{"formula": "BaZnIn3", "sg": "I4mm", "xc": "PBEsol+D3(BJ)", "remark": "doubtful: it includes the strain energy of another functional's geometry", "ΔEf [eV per atom]": -0.38}
{"formula": "FeTaTe2", "sg": "P3m1, trigonal", "case": "2D slab, 1L nanosheet", "xc": "HSE06+D3(BJ)", "remark": "doubtful: the cells may be in different spin or electronic states, so their differences needn't come from the stated change", "magnetic moment per atom [μ_B/atom]": 0.25}
{"formula": "GeO8TiZr2", "sg": "Cmmm, orthorhombic", "case": "phosphorus substitutional on oxygen (next to 1 Ge and 2 Zr), site fraction 1/32", "xc": "r2SCAN", "calculated occupied-unoccupied gap [eV]": 0.689}
{"formula": "MoTi5", "sg": "P-1, triclinic", "case": "(001) surface plane, t_film = 19.8 Å", "xc": "r²SCAN+SOC", "surface energy [J m⁻²]": 1.97}
{"formula": "H3CdSI3", "sg": "P1", "case": "sheet, 1 layer", "xc": "HISS", "calculated lowest direct bandgap [eV]": 4.288, "direction-averaged hole mass mh (harmonic mean) [m_e]": 1.166}
{"formula": "MnMo2V6", "sg": "C2/m, monoclinic", "case": "(010) surface plane, t_film = 4.3 Å", "xc": "WC", "DOS near EF (about ±0.2 eV) [states/eV per atom]": 1.595}
{"formula": "LiSr2SiO4F", "sg": "P21/m", "case": "Ga substituting for Si, 1 in 4", "xc": "PBEsol", "net spin magnetization integrated over the cell [μ_B]": 1, "max. atomic spin moment ms [μ_B]": 0.369}
{"formula": "BrHNa2O", "sg": "P21/m, monoclinic", "case": "neutral sodium vacancy (4-fold site), 30-atom supercell", "xc": "DD-RSH-CAM", "remark": "doubtful", "net spin magnetization integrated over the cell [μ_B]": 1}
{"formula": "Cu3Ni", "sg": "R-3m, rhombohedral", "case": "(11-20) surface plane, t_film = 3.7 Å", "xc": "PBEsol", "mean nearest-neighbour distance [Å]": 2.394, "film thickness measured between the outermost atomic centers [Å]": 2.415, "shortest interatomic distance [Å]": 2.236}
{"formula": "RhSbZn", "sg": "F-43m, cubic", "case": "(110) surface plane, t_film = 8.6 Å", "xc": "PBEsol", "surface energy [J m⁻²]": 1.07}
{"formula": "SrMnP", "sg": "P4/nmm", "case": "Fe substituting for Mn, 1 in 8", "xc": "PBEsol", "remark": "doubtful", "net spin magnetization integrated over the cell [μ_B]": 10.46}
{"formula": "MoN7Ti4Zr2", "sg": "C2/m, monoclinic", "case": "(100) surface plane, t_film = 9.6 Å", "xc": "HSE06", "DOS near EF (about ±0.2 eV) [states/eV per atom]": 0.360}
{"formula": "N5NbTa3", "sg": "Cm, monoclinic", "xc": "PBEsol", "atomic volume [Å³/atom]": 11.0}
{"formula": "Ag3AuCs6I2", "sg": "C2, monoclinic", "xc": "r2SCAN", "remark": "doubtful", "direction-averaged hole mass mh (harmonic mean) [m_e]": 1.138}
{"formula": "TaTi3Mo5", "sg": "Cm", "xc": "r2SCAN", "average distance from Ti to its 14 nearest neighbors [Å]": 2.950, "average distance from Ta to its 14 nearest neighbors [Å]": 2.954}
{"formula": "CrFeGeRu", "sg": "R3m, rhombohedral", "case": "neutral iron-on-chromium antisite, 32 atoms per supercell, pure elements as reference", "xc": "r2SCAN", "remark": "doubtful", "E_f [eV]": -0.13}